Task: estimate the MACE-MPA-0 (machine-learned potential) result for In7Pd2Y3 (space group R-3m).
Answer: ΔE_f -0.43 eV atom⁻¹

Task: estimate the rSCAN result for Ca2PdH4 (space group I4/mmm) (remark: doubtful: it includes the strain energy of another functional's geometry).
Answer: ΔE_f -0.64 eV atom⁻¹